Simulation summary

| compound | symmetry | theory | calculated band gap [eV] |
|---|---|---|---|
| InGa5P6 | Cm | HSE06@PBE | 2.15 |